At the rev-vdW-DF2 level, CdAl2SnO6 [P-6m2] shows a density of states within about 0.2 eV of the Fermi energy of 0.104 states/eV per atom.

At the LDA (VWN) level, L11 PtCu [R-3m] (uniaxially strained by +2% along [0001], zero transverse strain) shows a density of states within about 0.2 eV of the Fermi energy of 0.440 states/eV per atom and a mean Fermi speed of 7.383 10⁵ m/s.

At the DFT-PBEsol level, RuWO5 [Amm2] shows a density of states within about 0.2 eV of the Fermi energy of 0.244 states/eV per atom.

According to DFT-PBE, MnP-type FeP [Pnma] (remark: doubtful) has a density of states within about 0.2 eV of the Fermi energy of 0.229 states/eV per atom.

At the vdW-DF-C09 level, NbReS2Te2 [P-6m2] shows a density of states within about 0.2 eV of the Fermi energy of 0.974 states/eV per atom.

At the DFT-PBE level, TiWNi2Si4 (titanium tungsten nickel silicide) [P2/m] shows a density of states within about 0.2 eV of the Fermi energy of 0.463 states/eV per atom.

At the DFT-r2SCAN level, Re2S3Te [P3m1] shows a density of states within about 0.2 eV of the Fermi energy of 0.558 states/eV per atom, a spin polarisation near the Fermi level of 21.67 % and a largest local spin magnetic moment μ_spin of 0.729 μB.

At the LAK level, PdCoOS [R3m] (+2% biaxial strain in the (11-20) plane, other dimensions held) (remark: doubtful) shows a density of states within about 0.2 eV of the Fermi energy of 0.198 states/eV per atom.